DFT results

## Sr2Co2Ge2C in C2/m
r2SCAN results
worst-axis ρ0λ: 44.3 ×10⁻¹⁶ Ω m²

## ZrAgGaAl in Pmmm
r2SCAN results
worst-axis ρ0λ: 20.5 ×10⁻¹⁶ Ω m²

## Ca₃Ge₂Si₂ in Immm
r2SCAN results
worst-axis ρ0λ: 26.6 ×10⁻¹⁶ Ω m²

## Y₃Ag₅Zn₆ in Immm
r2SCAN results
worst-axis ρ0λ: 26.0 ×10⁻¹⁶ Ω m²

## Sr₂Zn₃Al₅ in Ibam
r2SCAN results
worst-axis ρ0λ: 16.8 ×10⁻¹⁶ Ω m²

## K₄Y₃ThS₈ in R3̄m
r²SCAN+rVV10 results
worst-axis ρ0λ: 56.5 ×10⁻¹⁶ Ω m²

## Pd₅Si in Cm
r2SCAN results
worst-axis ρ0λ: 13.0 ×10⁻¹⁶ Ω m²

## Sc₆C₂Se₃S in C2/m
r2SCAN results
worst-axis ρ0λ: 41.3 ×10⁻¹⁶ Ω m²

## Mg3Rh2Ag2 in Cmmm
r2SCAN results
worst-axis ρ0λ: 14.8 ×10⁻¹⁶ Ω m²

## SrPd₂Bi₂ in P4/nmm
r²SCAN+rVV10 results
worst-axis ρ0λ: 49.4 ×10⁻¹⁶ Ω m²

## HfNb₂Te₂ in I4/mmm
r²SCAN+rVV10 results
worst-axis ρ0λ: 67.2 ×10⁻¹⁶ Ω m²

## Ba₆AgIn₃ in P2₁/m
r2SCAN results
worst-axis ρ0λ: 82.6 ×10⁻¹⁶ Ω m²

## Co₂AsP in P2₁/m
r2SCAN results
worst-axis ρ0λ: 23.2 ×10⁻¹⁶ Ω m²
spin polarisation of the current: 27 %

## HfCoSi in P4/nmm
r2SCAN results
worst-axis ρ0λ: 17.4 ×10⁻¹⁶ Ω m²

## La₂Rh₂Pd₄B in P4/mmm
r2SCAN results
worst-axis ρ0λ: 53.2 ×10⁻¹⁶ Ω m²

## Ba₂MgAg₃Ga₄ in P4̄m2
r2SCAN results
worst-axis ρ0λ: 35.0 ×10⁻¹⁶ Ω m²

## YMgPt₄Al₂ in R3̄m
r2SCAN results
worst-axis ρ0λ: 26.6 ×10⁻¹⁶ Ω m²

## NdRu₂P₂ in I4/mmm
r2SCAN results
worst-axis ρ0λ: 18.7 ×10⁻¹⁶ Ω m²

## YCu₂In₃ in P6/mmm
r2SCAN results
worst-axis ρ0λ: 22.8 ×10⁻¹⁶ Ω m²

## WPt₂Cu in P4/mmm
r2SCAN results
worst-axis ρ0λ: 11.3 ×10⁻¹⁶ Ω m²

## ScIrGa₅ in P4/mmm
r2SCAN results
worst-axis ρ0λ: 20.9 ×10⁻¹⁶ Ω m²

## FePd₂Ag in R3m
r2SCAN results
worst-axis ρ0λ: 16.2 ×10⁻¹⁶ Ω m²
spin polarisation of the current: 32 %

## Zr₂Rh₅InB₂ in P4/mbm
r2SCAN results
worst-axis ρ0λ: 54.3 ×10⁻¹⁶ Ω m²

## Cu₂Ag₃Zn₄ in C2/m
r2SCAN results
worst-axis ρ0λ: 13.4 ×10⁻¹⁶ Ω m²